{"formula": "Ba₂PdGa₃Al₄", "sg": "P4̄m2, No. 115", "xc": "DFT (r2SCAN)", "calculated band gap [eV]": 0.00}
{"formula": "Ru5RhGa6", "sg": "Immm", "case": "99Ru Mössbauer spectrum", "xc": "DFT (r2SCAN)", "site-averaged isomer shift δIS (rel. to Ru metal) [mm/s]": -0.60}